Computed values

Task: estimate the LDA result for TiO2 (anatase) ((112) thin film, +3% in-plane biaxial strain, C2/c, ideal anatase setting with a ≤ b, single domain, clamped cell, 0 K) (remark: the same calculation in r2SCAN+rVV10 missed its lab check).
Answer: out-of-plane differential permittivity averaged over fields from −1 to +1 MV/cm 43.2, induced OOP polarization at a bias field of 1 MV/cm 3.74 μC/cm2 and stored energy density U (E = 1 MV/cm, out of plane) 1.87 J/cm³

Q: What does PBEsol give for bismuth- and fluorine-doped TiO2 anatase (1 Bi in place of titanium and 1 F in place of oxygen in 8 formula units) (most stable ordering identified (P1), optimized at zero stress, undistorted anatase axes labeled so that a ≤ b, single-domain state at 0 K and fixed strain) (remark: the same calculation in r2SCAN+rVV10 missed its lab check; functionals give different space groups; seems to include a switch that may be irreversible; the cell is polar, so this may be a frozen ferroelectric's response)?
A: The effective dielectric constant along the b axis over a ±1 MV/cm field range is 127, the induced dipole moment per unit volume along b at 1 MV/cm (dielectrically stiffer sense) is 7.57 μC/cm2, the stored energy density at 1 MV/cm along the b axis for the stiffer field polarity is 3.43 J/cm³, the induced polarization along b at 1 MV/cm for the field polarity with the larger response is 14.81 μC/cm2 and the volumetric capacitive energy density at 1 MV cm⁻¹ along b, for the field sign giving the larger induced polarization is 3.79 J/cm³.

Task: estimate the r²SCAN+rVV10 with PBEsol's Born charges and ε∞ result for rutile-type TiO2 with 1 Hf substituted for Ti per 8 formula units ((101) film commensurately strained to RuO2, P-1 symmetry, axes in the ideal rutile setting, single-domain response at constant strain and 0 K) (remark: this method missed its lab check; for one orientation of the dopants; undoped rutile TiO2 comes out much too soft).
Answer: out-of-plane differential permittivity averaged over fields from −1 to +1 MV/cm 245, induced OOP polarization at a bias field of 1 MV/cm 21.57 μC/cm2 and stored energy density U (E = 1 MV/cm, out of plane) 7.61 J/cm³

Q: What does r²SCAN+rVV10 with PBEsol's Born charges and ε∞ give for perovskite BaTiO3 ((111) film clamped to the lattice of SrRuO3, space group R3m, pseudocubic axes a ≤ b ≤ c, single domain at 0 K and fixed strain) (remark: this method missed its lab check; the cell is polar, so this may be a frozen ferroelectric's response)?
A: The out-of-plane differential permittivity averaged over fields from −1 to +1 MV/cm is 51.5, the polarisation response to a 1 MV/cm field normal to the film, in the less polarisable sense is 3.84 μC/cm2 and the out-of-plane W_st at 1 MV/cm (stiffer field polarity) is 1.83 J/cm³.